[r2SCAN] tetragonal ZnBeTe₂ (space group I4̄2d), Ga substituting for Zn, site fraction 1/8: ΔE_sub = 1.4 eV
[HISS] orthorhombic Ga₇CdMg (space group Imm2): theoretical VBM–CBM gap = 0.0 eV
[SOGGA] monoclinic PtNiLa₂O₆ (space group C2/m), Fe substituting for Ni, site fraction 1/4 (remark: not the ground state): total spin moment per cell = 10 Bohr magnetons, maximum local spin moment = 3.589 Bohr magnetons
[PBEsol] tetragonal CoTiGe₂(100) (space group P4/nmm), 9.2 Å thick film: surface formation energy = 1.9 J/m2
[PBEsol] monoclinic SnSr₂Ba₃S₆ (space group C2) (remark: doubtful): electron effective mass m* = 0.45 m₀
[HSE06] trigonal Sn₂PbSe₂Te(112̄0) (space group P3m1), 4.3 Å thick film: theoretical direct gap E_g,dir = 1.886 eV
[r2SCAN] orthorhombic In₄Ni₂MgCa(010) (space group Amm2), 8.4 Å thick film: average nearest-neighbor distance ⟨d_NN⟩ = 2.639 Å, film thickness measured between the outermost atomic centers = 6.546 Å, separation of the closest pair of atoms = 2.552 Å
[PBEsol] rhombohedral Ti₃ScMg₂S₈ (space group R3̄m): near-Fermi-level density of states (DOS, window half-width ≈ 0.4 eV) = 0.637 states/eV per atom
[HSE06] rhombohedral AuCsF₆(112̄0) (space group R3̄), 8.0 Å thick film: surface formation energy = 0.1 J/m2
[r2SCAN] monoclinic Zn₄AuPd₃Sr₄ (space group Pm): mean bond length at the Pd site for 4-fold coordination = 2.699 Å, mean bond length at the Au site for 4-fold coordination = 2.771 Å
[PBEsol] Ru2AlSi (space group P4/mmm): Θ_D (elastic) = 556.3 K
[v2-sregTM] SnSi6C (space group P3m1), neutral C-on-Si antisite (site 2 of 6), 32-atom cell (remark: doubtful: the k-mesh, or the interpolation on it, may be too coarse): near-Fermi-level density of states (DOS, window half-width ≈ 0.4 eV) = 0.168 states/eV per atom